compound, case, theory, remark, result
gaseous HfCl4(NH3)⁺, "doublet, cation of: amminetetrachlorohafnium", ωB97X-D3(BJ), -, highest Hirshfeld spin population on one Cl atom 0.52; Hirshfeld spin population on the ammine ligand 0.00
gaseous RuCl2(OH)⁻, "quintet, anion of: dichloro(hydroxo)ruthenium", ωB97X-D3(BJ), -, highest Hirshfeld spin population on one Cl atom 0.22; Hirshfeld spin population on the hydroxo ligand 0.26
gaseous ZrCl4(OMe2)⁻, "doublet, anion of: tetrachloro(dimethyl ether)zirconium", ωB97X-D3(BJ), -, highest Hirshfeld spin population on one Cl atom 0.06; Hirshfeld spin population on the dimethyl ether ligand 0.04
gaseous WCl5(C2H4), name: pentachloro(ethylene)tungsten, ωB97X-D3(BJ), -, highest Hirshfeld spin population on one Cl atom 0.09; Hirshfeld spin population on the ethylene ligand 0.03
gaseous MoCl3(NH2)⁻, "quartet, anion of: amidotrichloromolybdenum", ωB97X-D3(BJ), -, highest Hirshfeld spin population on one Cl atom 0.13; Hirshfeld spin population on the amido ligand 0.07
gaseous RuCl2(OH), name: dichloro(hydroxo)ruthenium, ωB97X-D3(BJ), a ground state's spin is unsure, highest Hirshfeld spin population on one Cl atom 0.22; Hirshfeld spin population on the hydroxo ligand 0.23
gaseous MoCl3(NEt2)⁺, "doublet, cation of: trichloro(diethylamido)molybdenum", ωB97X-D3(BJ), -, highest Hirshfeld spin population on one Cl atom 0.09; Hirshfeld spin population on the diethylamido ligand -0.04
gaseous TaCl5(PMe3)⁻, "doublet, anion of: pentachloro(trimethylphosphine)tantalum", ωB97X-D3(BJ), -, highest Hirshfeld spin population on one Cl atom 0.07; Hirshfeld spin population on the trimethylphosphine ligand 0.06
gaseous ZrCl4(OH2)⁺, "doublet, cation of: aquatetrachlorozirconium", ωB97X-D3(BJ), -, highest Hirshfeld spin population on one Cl atom 0.52; Hirshfeld spin population on the aqua ligand 0.0
gaseous ZrCl3(StBu)⁻, "doublet, anion of: (tert-butanethiolato)trichlorozirconium", ωB97X-D3(BJ), -, highest Hirshfeld spin population on one Cl atom 0.06; Hirshfeld spin population on the tert-butanethiolato ligand 0.11
gaseous TaCl5(CO)⁻, "doublet, anion of: carbonylpentachlorotantalum", ωB97X-D3(BJ), -, highest Hirshfeld spin population on one Cl atom 0.08; Hirshfeld spin population on the carbonyl ligand 0.19
gaseous NiCl2(AsH3)⁺, "doublet, cation of: (arsine)dichloronickel", ωB97X-D3(BJ), -, highest Hirshfeld spin population on one Cl atom 0.09; Hirshfeld spin population on the arsine ligand -0.11
gaseous LaCl3(SMe2)⁺, "doublet, cation of: trichloro(dimethyl sulfide)lanthanum", ωB97X-D3(BJ), -, highest Hirshfeld spin population on one Cl atom 0.26; Hirshfeld spin population on the dimethyl sulfide ligand 0.73
gaseous WCl5(OH)⁺, "doublet, cation of: pentachloro(hydroxo)tungsten", ωB97X-D3(BJ), -, highest Hirshfeld spin population on one Cl atom 0.50; Hirshfeld spin population on the hydroxo ligand 0.00
gaseous TiCl3(OiPr)⁺, "doublet, cation of: trichloro(isopropoxo)titanium", ωB97X-D3(BJ), the ion is at best metastable, highest Hirshfeld spin population on one Cl atom 0.03; Hirshfeld spin population on the isopropoxo ligand 0.95
gaseous TaCl5(NHMe2)⁻, "doublet, anion of: pentachloro(dimethylamine)tantalum", ωB97X-D3(BJ), -, highest Hirshfeld spin population on one Cl atom 0.06; Hirshfeld spin population on the dimethylamine ligand 0.03
gaseous RhFCl2, name: dichlorofluororhodium, ωB97X-D3(BJ), -, highest Hirshfeld spin population on one Cl atom 0.24
gaseous TiCl4(AsH3)⁺, "doublet, cation of: (arsine)tetrachlorotitanium", ωB97X-D3(BJ), -, highest Hirshfeld spin population on one Cl atom 0.10; Hirshfeld spin population on the arsine ligand 0.70
gaseous GeCl3(O2CH)⁻, "doublet, anion of: trichloro(formato)germane", ωB97X-D3(BJ), -, highest Hirshfeld spin population on one Cl atom 0.23; Hirshfeld spin population on the formato ligand 0.04
gaseous InCl3(CO)⁺, "doublet, cation of: carbonyltrichloroindium", ωB97X-D3(BJ), -, highest Hirshfeld spin population on one Cl atom 0.50; Hirshfeld spin population on the carbonyl ligand 0.00
gaseous GeCl3(OEt)⁻, "doublet, anion of: trichloro(ethoxy)germane", ωB97X-D3(BJ), -, highest Hirshfeld spin population on one Cl atom 0.23; Hirshfeld spin population on the ethoxo ligand 0.04